K3ScV2O8 (space group P-3m1) was studied in r²SCAN+rVV10, averaged at 300 K, where its average effective mass of holes equals 2.79 m0.

an Y₂O₂Te(103) slab (space group I4/mmm) was studied in r2SCAN, where its surface energy γ equals 0.80 J/m².

Within HSE06, ordered CdTe₀.₇₅S₀.₂₅ (space group Pmm2) is found to have a theoretical minimum direct energy gap of 1.35 eV.

Within the study of a defect (r²SCAN+rVV10, against HSE06's band edges), interstitial H in cinnabar-type HgSe (space group P3221) is found to have a formation energy of H_i⁺ at the VBM of 0.44 eV and a ΔHf of the defect at EF = E_VBM + Eg/2 in its most favorable growth limit of 1.16 eV.